At the r2SCAN+D3(BJ) level, NaIn3 (Pm-3m) (remark: doubtful) shows an average DOS within approximately ±0.2 eV of the Fermi level of 0.462 states/eV per atom and a Fermi-surface average of vF of 10.60 10⁵ m/s.

According to optB88-vdW, HfTa2Ge6 (C222) has an average DOS within approximately ±0.2 eV of the Fermi level of 0.263 states/eV per atom.

At the DFT-r2SCAN level, MgCu2-type ScNi2 shows an average DOS within approximately ±0.2 eV of the Fermi level of 0.708 states/eV per atom.

According to DFT-PBE, PtAgCuIn (Pmmm) (on the lattice of PtAgCuAl) has an average DOS within approximately ±0.2 eV of the Fermi level of 0.347 states/eV per atom and a Fermi-surface average of vF of 7.782 10⁵ m/s.

According to DFT-r2SCAN, NbMoSe2Te2 (P-6m2) (remark: doubtful: the average over energy may be far from the value at the Fermi level itself, and can even change the other way) has an average DOS within approximately ±0.2 eV of the Fermi level of 0.793 states/eV per atom.

According to DFT-PBEsol, ZrScInC (P-6m2) (-1% biaxial strain in the (10-10) plane) has an average DOS within approximately ±0.2 eV of the Fermi level of 0.605 states/eV per atom, an elastic strain energy of 2.711 meV atom⁻¹ and an average in-plane normal stress (+ tensile, − compressive) of -2.395 GPa.

According to DFT-PBE, Si4Ge3C (P-43m) (remark: doubtful) has an average DOS within approximately ±0.2 eV of the Fermi level of 0.048 states/eV per atom.

At the DFT-PBEsol level, MnFe4Co3 (Pm) (-1.5% strain applied along the [001] axis) shows an average DOS within approximately ±0.2 eV of the Fermi level of 0.948 states/eV per atom, a spin polarization near the Fermi level of 1.73 %, a maximum site-projected spin moment of 2.519 μ_B, an elastic strain energy of 3.061 meV atom⁻¹ and a uniaxial tensile stress (negative in compression) of -5.408 GPa.

At the DFT-PBEsol level, ZrTaWN3 (P3m1) (at 20 GPa) shows an average DOS within approximately ±0.2 eV of the Fermi level of 0.400 states/eV per atom.

According to DFT-PBE, VTaGe2 (R-3m) has an average DOS within approximately ±0.2 eV of the Fermi level of 1.047 states/eV per atom, a Fermi-surface average of vF of 2.285 10⁵ m/s, a spin polarization near the Fermi level of 35.58 % and a maximum site-projected spin moment of 0.948 μ_B.

At the RPBE level, HfCoNiSi2 (I-4m2) (+3.6% biaxial strain in the (110) plane, other dimensions held) shows an average DOS within approximately ±0.2 eV of the Fermi level of 0.592 states/eV per atom, a spin polarization near the Fermi level of 5.44 % and a maximum site-projected spin moment of 0.560 μ_B.

According to DFT-r2SCAN, RuZrTiN3 (P3m1) has an average DOS within approximately ±0.2 eV of the Fermi level of 0.374 states/eV per atom.

According to DFT-PBEsol, AgCuAl (P3m1) (at 3 GPa) has an average DOS within approximately ±0.2 eV of the Fermi level of 0.301 states/eV per atom and a Fermi-surface average of vF of 9.160 10⁵ m/s.

At the DFT (LDA) level, AgCu2Al (R3m) (at 6 GPa) shows an average DOS within approximately ±0.2 eV of the Fermi level of 0.264 states/eV per atom.

According to WC, GdPt3 (Pm-3m) (cell parameters taken from GdIr3) has an average DOS within approximately ±0.2 eV of the Fermi level of 0.623 states/eV per atom, a Fermi-surface average of vF of 4.387 10⁵ m/s, a spin polarization near the Fermi level of -3.12 % and a maximum site-projected spin moment of 6.927 μ_B.

According to DFT-PBE, Co3NiPt4 (Im-3m) has an average DOS within approximately ±0.2 eV of the Fermi level of 1.622 states/eV per atom, a spin polarization near the Fermi level of -83.91 % and a maximum site-projected spin moment of 2.069 μ_B.